Computed values

Calculations on orthorhombic Mg<sub>2</sub>ZnWN<sub>4</sub> [Pmn2<sub>1</sub>, orthorhombic] with HSE06 hybrid DFT yield a calculated band gap of 4.38 eV. Calculations on Cu21Mn3Si3O12(PO4)5 [P1] with HSE06 hybrid DFT yield a calculated band gap of 1.69 eV. Calculations on monoclinic Pt<sub>2</sub>SbP<sub>3</sub> [P2<sub>1</sub>, monoclinic] with HSE06 hybrid DFT yield a calculated band gap of 0.69 eV. Calculations on triclinic NbTeSeI<sub>2</sub> [P-1, triclinic] with G0W0 with spin-orbit coupling yield a calculated band gap of 1.67 eV. Calculations on SiTeS [P21/c] with HSE06 hybrid DFT yield a calculated band gap of 2.67 eV. With HSE06 hybrid DFT, we obtain for monoclinic LiLaO<sub>2</sub> [P2<sub>1</sub>/c, monoclinic] a calculated band gap of 5.19 eV. Calculations on triclinic KNaBiS<sub>2</sub> [P-1, triclinic] with r2SCAN+rVV10 yield a calculated band gap of 1.49 eV. Calculations on monoclinic Sn<sub>5</sub>O<sub>6</sub> [C2/c, monoclinic] with HSE06 hybrid DFT yield a calculated band gap of 2.23 eV. Calculations on BeSnAs2 [Pna21] with r2SCAN meta-GGA yield a calculated band gap of 0.75 eV. With HSE06 hybrid DFT, we obtain for Ca5InGe9O24 [Cm] a calculated band gap of 1.63 eV. With r2SCAN meta-GGA, we obtain for rhombohedral Mg<sub>8</sub>Rh<sub>3</sub>IrCu<sub>12</sub> [R-3m, rhombohedral] a calculated band gap of 0.00 eV. With GW (G0W0@r2SCAN), we obtain for monoclinic Na<sub>10</sub>TaGaP<sub>6</sub> [Pc, monoclinic] (start: r²SCAN) a calculated band gap of 2.50 eV. Calculations on monoclinic Rb<sub>2</sub>CdO<sub>2</sub> [P2<sub>1</sub>/c, monoclinic] with r2SCAN meta-GGA yield a calculated band gap of 1.56 eV. Calculations on monoclinic BiRuS [P2<sub>1</sub>/c, monoclinic] with G0W0 with spin-orbit coupling yield a calculated band gap of 0.64 eV. Calculations on cubic Mg<sub>15</sub>ZnS<sub>16</sub> [Im-3m, cubic] with DD-r2SCANH with spin-orbit coupling yield a calculated band gap of 3.84 eV. Calculations on GaAl4As5 [Cmc21] with HSE06 hybrid DFT yield a calculated band gap of 2.25 eV. With HSE06 hybrid DFT, we obtain for monoclinic La<sub>4</sub>In<sub>2</sub>Se<sub>7</sub> [P2<sub>1</sub>/m, monoclinic] a calculated band gap of 1.47 eV. With HSE06 hybrid DFT, we obtain for KNaTh2Mg4P4N2 [P4mm] a calculated band gap of 2.05 eV. Calculations on monoclinic K<sub>3</sub>InO<sub>3</sub> [C2/m, monoclinic] with r2SCAN meta-GGA yield a calculated band gap of 2.54 eV. Calculations on orthorhombic CaSnSe<sub>2</sub> [Imma, orthorhombic] with r2SCAN+rVV10 yield a calculated band gap of 0.52 eV. With HSE06 hybrid DFT, we obtain for (CSF4)(C2F4)5 [P1] a calculated band gap of 3.34 eV. Calculations on rhombohedral RbY<sub>2</sub>InSe<sub>4</sub> [R-3m, rhombohedral] with HSE06 hybrid DFT yield a calculated band gap of 1.84 eV. Calculations on orthorhombic Si<sub>2</sub>Se<sub>3</sub>S [I2<sub>1</sub>2<sub>1</sub>2<sub>1</sub>, orthorhombic] with HSE06 hybrid DFT yield a calculated band gap of 2.57 eV. Calculations on orthorhombic Ba<sub>2</sub>CdAs<sub>2</sub> [Pmmn, orthorhombic] with DD-RSH-CAM with spin-orbit coupling yield a calculated band gap of 1.02 eV. Calculations on monoclinic Cu<sub>3</sub>Sb [P2<sub>1</sub>/c, monoclinic] with DFT (PBEsol) yield a calculated band gap of 0.00 eV. Calculations on tetragonal W<sub>10</sub>Ge<sub>10</sub>Si<sub>9</sub> [I4/mmm, tetragonal] with r2SCAN meta-GGA yield a calculated band gap of 0.00 eV. Calculations on monoclinic Ce<sub>2</sub>HfO<sub>5</sub> [C2/c, monoclinic] with HSE06 hybrid DFT yield a calculated band gap of 2.45 eV. Calculations on DyPdSb [F-43m] with HSE06 hybrid DFT (remark: 4f levels left out) yield a calculated band gap of 0.44 eV. With HSE06+D3, we obtain for LuAlTe3 [Pnma] a calculated band gap of 1.71 eV. With HSE06+D3, we obtain for orthorhombic Si<sub>2</sub>H<sub>2</sub>S<sub>3</sub> [Pnma, orthorhombic] a calculated band gap of 4.57 eV. Calculations on orthorhombic Li<sub>2</sub>PbTeO<sub>6</sub> [Pnn2, orthorhombic] with HSE06 hybrid DFT yield a calculated band gap of 2.69 eV. With HSE06 hybrid DFT, we obtain for Chevrel-phase MgMo<sub>3</sub>Se<sub>4</sub> [P-1, triclinic] a calculated band gap of 1.92 eV.